We ran r²SCAN+rVV10 on Y8SiTe3S3 (space group R-3m) and found that its nearest neighbours (Y–S) is 2.73 Å, its nearest neighbours (Y–Si) is 2.81 Å and its nearest neighbours (Y–Te) is 3.07 Å.

We ran r2SCAN meta-GGA on Sc5PTe4 (space group R-3m) and found that its mean Bader basin volume (Sc) is 12.2 Å³, its mean Bader basin volume (P) is 30.0 Å³ and its mean Bader basin volume (Te) is 37.4 Å³.

We ran r2SCAN meta-GGA on ordered Ga<sub>0.5</sub>Al<sub>0.5</sub>N (space group Pmc2<sub>1</sub>) and found that its bulk over shear modulus is 1.67, its longitudinal sound speed is 8.79 km/s, its transverse sound speed is 5.08 km/s, its mean sound speed is 5.63 km/s, its Debye temperature is 757 K and its minimum lattice thermal conductivity is 2.1 W/(m K).

We ran r2SCAN meta-GGA on ScNpS<sub>3</sub> (space group Cmcm) and found that its volume is 21 Å³/atom.